Simulation summary

compound & case & functional & remark & result \\
\hline
H$_2$(ads) + F(ads) → HF(ads) + H(ads) on Si/Ti-terminated Ti$_5$Si$_3$(0001) & - & r2SCAN+rVV10//rev-vdW-DF2 & the same calculation in rev-vdW-DF2 missed its lab check; run without spin, with rev-vdW-DF2's change with spin added; the program warned about an electronic state; a much lower path may exist & activation energy relative to the separately adsorbed reactants 2.94 eV \\
HfO$_2$ (polar orthorhombic, Pca2_1) with Zr on 50% of cation sites, dopants filling adjacent cation planes in turn, the planes perpendicular to the orthorhombic c axis of the polar phase & stress-free Hf$_{16}$Zr$_{16}$O$_{64}$ cell, monodomain, 1 = long axis, 3 = polarization direction with fluorite as the nonpolar reference & LDA & not checked against measurements & piezoelectric charge constant d33 -3.0 pm/V; piezoelectric charge constant d31 -1.1 pm/V; piezoelectric charge constant d32 -2.3 pm/V; piezoelectric charge constant d15 -1.8 pm/V; piezoelectric charge constant d24 8.2 pm/V; d33,f (clamped film, along c) -4.13 pm/V \\
CH3C(CH2)NCHCNC adsorbed on Ni-terminated δ-Ni2Si(100) (axes b < a < c) & - & rev-vdW-DF2 & - & shortest interfacial C–Ni bond, adsorbate C to surface Ni 1.90 angstrom; shortest interfacial N–Si bond, adsorbate N to surface Si 1.95 angstrom; shortest interfacial N–Ni bond, adsorbate N to surface Ni 2.18 angstrom; maximum C-N bond length within the adsorbate 1.43 angstrom; r$_{max}$(C–C), adsorbate-internal bonds 1.50 angstrom \\
dimerized silicon (100)-(2×1) with one Si–H bond per dimer atom & reaction Si-H* + AlMe2Cl → Si-AlMeCl* + CH4 (ligand exchange on a hydrogen-ended surface), slab area 1.18 nm² per cell & r2SCAN+rVV10 & - & zero-point vibrational energy (ZPVE) correction to the barrier from the adsorbed state -0.01 eV; zero-point correction to E$_{TS}$ − E(separated reactants) 0.01 eV; zero-point correction to the adsorption energy of the unreacted molecule 0.02 eV; ZPE contribution to ΔE$_{rxn}$ (separated products relative to separated reactants) 0.07 eV \\
bare Ru(0001) slab & N atom (bonded to 2 C, and to Ru of the surface) of intact adsorbed imidazole, θ = 0.99 nm⁻² & PBEsol ΔSCF on r2SCAN+rVV10 geometries & its lab check passed, but had no case like this & N 1s BE (vs. E$_F$, one-point calibration to experiment) 398.26 eV \\
Be–Sc pair (neutral atoms, isolated) & energies in the center-of-mass system, collision at zero impact parameter, lowest state found & scalar-relativistic ωB97M-V & not checked against measurements & closest-approach distance at 1000 eV 0.2816 angstrom; closest-approach distance at 3000 eV 0.1595 angstrom \\
bare Ru(0001) versus amorphous SiO2 with 4.1 OH per nm² & initial uptake of (2,4-dimethylpentadienyl)(ethylcyclopentadienyl)ruthenium after the inhibitor bis(dimethylamino)dimethylsilane (100 Pa; a full layer wherever it stays), precursor at 10 Pa & transition-state theory on r2SCAN+rVV10 (no better than guessing on published processes) & this method missed its lab check on sticking probabilities; first steps on ideal surfaces, not a film's selectivity; one patch of a glass that a learned potential made; the slab has a lower form; this approach missed its lab check on selectivity; uptake on Ru(0001) may be too high; uptake on SiO2 is rough & log10 of the uptake rate ratio of Ru(0001) to SiO$_2$ at 150 °C 12.0; log10 of the uptake rate ratio of Ru(0001) to SiO$_2$ at 250 °C 8.5; log10 of the uptake rate ratio of Ru(0001) to SiO$_2$ at 350 °C 6.2 \\
H2O/2OH defect from one additional water molecule in amorphous In-Ga-Zn-O (cation composition 4:2:3) & void-adjacent site average & HISS & a learned potential made the glass; not checked against measurements, and a related check on crystals missed & E(2 OH) − E(intact molecule) -0.59 eV \\
hydroxylated α-cristobalite SiO$_2$(101) (single silanols, 4.9 OH/nm²) & C atom (in C3H9O3Si; bonded to 3 H and Si; one of 2 alike) of the adsorbed product of the step O-SiMe3* + O3 → O-SiMe2(CH2-OOOH)* (earlier: SiMe3(NMe2) binds at O-H and loses NMe2 as HNMe2), θ = 0.61 nm⁻² & PBEsol ΔSCF on r2SCAN+rVV10 geometries & its lab check passed, but had no case like this; the product may have lower forms & C 1s BE (vs. E$_{vac}$ of the adsorbate-free surface, one-point calibration to experiment) 289.71 eV \\
alpha-silicon nitride & tin incorporated on the silicon sublattice ($\mathrm{Sn_{Si}}$), 6c site, 4-fold coordinated by nitrogen, average site–N distance 1.74 Å & G₀W₀@r2SCAN + r2SCAN relaxation energies & the host's gap may be too narrow; not converged with the cell's size; not checked against measurements & transition level ε(0/−2) measured from the VBM 4.80 eV \\
monoclinic hafnium oxide & boron in an interstitial position ($\mathrm{B_{i}}$), total magnetic moment 0 μB for q = +3 and 1 μB for q = +2, metastable configuration at q = +3 & r2SCAN & one charge is never the lowest (negative U); from an extrapolated curve; such values missed their lab check & reorganization energy in charge state +2, from the optimized geometry of charge state +3 1.84 eV; Huang–Rhys factor S for relaxation in charge state +2 from the geometry of charge state +3 41 \\
thermal ALD of Rh on Rh(211) from Rh(CH2CHCH2)3, then N2H4 & doses: 10 Pa for 2 s then 100 Pa for 10 s, with 5 s purges & a mean-field microkinetic model on optB88-vdW//rev-vdW-DF2 (worse than guessing on published processes) & this model missed its lab check; every site acts as a step edge in the model; the precursor already loosens a ligand as it lands; the model has no sink for the precursor's carbon, so any that stays limits growth; self-limited growth, with solid C favoured & net Rh growth per cycle at 100 °C 0.21 atoms/nm²; net Rh growth per cycle at 200 °C 0.81 atoms/nm²; net Rh growth per cycle at 300 °C 2.2 atoms/nm² \\
the gas-phase oxidative addition IrCp(CO) + NH3 → IrH(NH2)Cp(CO) & - & r2SCAN-D4//ωB97X-D3(BJ) & the same calculation in ωB97M-V missed its lab check on activation energies; strong spin-orbit coupling is left out & enthalpy of activation at 298 K (singlet pathway, from separated reactants) -52.8 kJ/mol \\
clean (111) surface of Ir & reaction Et* + H* → C2H6 (ligand's removal by adsorbed hydrogen; following C2H6 → Et* + H*), periodic surface cell, 1.02 nm² & r2SCAN+rVV10 & not checked against measurements & overall reaction energy, products separated 0.46 eV; reaction energy with products still adsorbed 0.12 eV; energy cost of desorbing the gaseous product from the surface 0.35 eV \\
a free-standing (10-10) film of 6 cation layers cut from wurtzite (P63mc) AlN & 3×2 cell, bare & one-shot HSE06 on r2SCAN+rVV10 orbitals and geometries & not checked against measurements; the k-mesh can miss a band edge & E$_{ea}$ relative to the bulk conduction-band edge (mean of both sides) 1.23 eV \\
amorphous InGaZnO4 & O atom (bonded to 2 Ga and 1 Zn; 3.48 Å from the defect) at interstitial H (charge -1; as a hydroxyl; nearest metals Zn at 2.4 Å, Ga at 2.7 Å, In at 2.8 Å, In at 2.9 Å and Zn at 3.3 Å) & LAK on r2SCAN geometries & such values missed their lab check; a learned potential made the glass; metals trap two of the electrons, and in HSE06 such forms are almost never as stable as charge +1; includes a lasting rearrangement of the glass & ¹⁷O quadrupole coupling C_Q (eQV_zz/h) 4.06 MHz \\